{"formula": "YIG (Y3Fe5O12)", "sg": "Ia-3d, #230", "xc": "HSEsol", "θ_D [K]": 576, "experimental value": "Debye temperature 562 K (garnet, from elastic constants)"}
{"formula": "CaPtO3", "sg": "Cmcm", "xc": "r2SCAN0", "bulk modulus B_0 [GPa]": 186}